Simulation summary

GGA-PBEsol gives the band of the rock of NH2 bonded to Si (mixed with the wag of NH2 bonded to Hf and Si; the higher in wavenumber of 2 such; one mode per cell) at the reacting site after the step N-H* + HfCl4 → N-HfCl3* + HCl on amorphous Si3N4 with surface NH2 (4.3 nm⁻²) and NH (4.3 nm⁻²) (in-plane cell area of 1.2 nm²) (remark: not checked against measurements; one small patch, and a learned potential made the glass; the product may have lower forms) an infrared intensity per cell for polarization perpendicular to the surface of 2.2 km/mol.
GGA-PBEsol predicts that the band of the Si-H stretch of SiH bonded to three Ru (one mode per cell) at the reacting site after the step SiH3(NiPr2) → SiH3* + NiPr2* on clean (0001) surface of ruthenium (in-plane cell area of 1.0 nm²) (remark: not checked against measurements; the product may have lower forms) has an infrared intensity per cell for polarization perpendicular to the surface of 20 km/mol.
GGA-PBEsol gives the band of the bend of OH bonded to Ga (the lower in wavenumber of 2 such; one mode per cell) at the reacting site before the step O-ZrCl3* + H2O → O-ZrCl2(OH)* + HCl (earlier: ZrCl4 binds at O-H and loses Cl as HCl) on amorphous InGaZnO4 with 6.9 OH per nm² (1.2 nm² cell) (remark: not checked against measurements; one small patch, and a learned potential made the glass; other bonds also changed, which the equation doesn't show; rough, from few k-points) a sum of the two in-plane components of the infrared intensity per cell of 80 km/mol.
GGA-PBEsol predicts that the band of the bend of SiH bonded to three Si (8 modes per cell) at the reacting site after the step SnCl4(g) → SnCl3* + Cl* (at two bonded surface atoms (bare Si and bare Si)) on otherwise H-covered Si(110) (1.3 nm² cell) (remark: not checked against measurements; the product may have lower forms; rough, from few k-points) has a sum of the two in-plane components of the infrared intensity per cell of 2000 km/mol.
r²SCAN+rVV10 predicts that the band of the antisymmetric Hf-O stretch of O bonded to three Hf (mixed with the skeletal bend at Hf bonded to three Cl and three O; the lower in wavenumber of 2 such; one mode per cell) at the reacting site before the step O-H* + O-HfCl3* → (O)2HfCl2* + HCl (earlier: HfCl4 binds at O-H and loses Cl as HCl; one surface proton had also moved) on hydroxylated m-HfO2(001) with 7.6 bridging OH/nm² (in-plane cell area of 1.1 nm²) (remark: not checked against measurements; less sure, as it couples to atoms that were held) has an infrared intensity per cell for polarization perpendicular to the surface of 22 km/mol.
rev-vdW-DF2 predicts that the band of the bend of OH bonded to Al (mixed with the torsion of OH2 bonded to Al; Al-O stretch of OH bonded to Al; the lower in wavenumber of 2 such; 5 modes per cell) on AlN(0001) with H2O on one quarter of the topmost Al atoms and OH on all the others (in-plane cell area of 1.0 nm²) (remark: not checked against measurements; the slab has an unscreened polarization field) has an infrared intensity per cell for polarization perpendicular to the surface of 240 km/mol.
rev-vdW-DF2 predicts that the band of the O-H stretch of weakly hydrogen-bonded OH bonded to Si (3 modes per cell) at the reacting site before the step Mg-O-H* + HfCl4 → Mg-O-HfCl3* + HCl (earlier: MgCp2 binds at O-H and loses Cp as CpH, then H2O replaces the grafted group's Cp with OH, releasing CpH) on alpha-cristobalite SiO2 (101) surface carrying 4.9 × 10¹⁴ single silanols/cm² (in-plane cell area of 1.6 nm²) (remark: not checked against measurements; other bonds also changed, which the equation doesn't show) has an infrared intensity per cell for polarization perpendicular to the surface of 26 km/mol.
GGA-PBEsol predicts that the band of the bend of OH bonded to two Al (the 2nd highest in wavenumber of 7 such; 2 modes per cell) at the reacting site before the step O-H* + (O)2MoF4* → (O)3MoF3* + HF (earlier: MoF6 binds at O-H and loses F as HF, then the grafted group loses F as HF to another O-H) on hydroxylated alpha-Al2O3 (0001) carrying 15.3 × 10¹⁴ bridging OH/cm² (in-plane cell area of 1.4 nm²) (remark: not checked against measurements) has an infrared intensity per cell for polarization perpendicular to the surface of 5.9 km/mol.
GGA-PBEsol gives the band of the bend of CH bonded to two C and two Mo (mixed with the C-C stretch of CH bonded to two C and two Mo; the 3rd highest in wavenumber of 7 such; 2 modes per cell) at the reacting site before the step C5H5* → C5H4* + H* (earlier: Cp is adsorbed alone) on clean (110) surface of molybdenum (in-plane cell area of 1.1 nm²) (remark: not checked against measurements) an infrared intensity per cell for polarization perpendicular to the surface of 0.2 km/mol.
r²SCAN+rVV10 predicts that the band of the antisymmetric C-H stretch of CH3 bonded to N (the 3rd highest in wavenumber of 3 such; 3 modes per cell) at the reacting site after the step Hf(NMe2)4 → Hf(NMe2)3* + NMe2* on bare Ir(111) (1.0 nm² cell) (remark: not checked against measurements; the product may have lower forms) has an infrared intensity per cell for polarization perpendicular to the surface of 16 km/mol.
r²SCAN+rVV10 gives the band of the Hf-Cl stretch of Cl bonded to Hf (one mode per cell) at the reacting site after the step HfCl4 → HfCl3* + Cl* on W(110)-(2×1)-O with O in threefold hollows at half-monolayer coverage (in-plane cell area of 1.1 nm²) (remark: not checked against measurements; the product may have lower forms) an infrared intensity per cell for polarization perpendicular to the surface of 47 km/mol.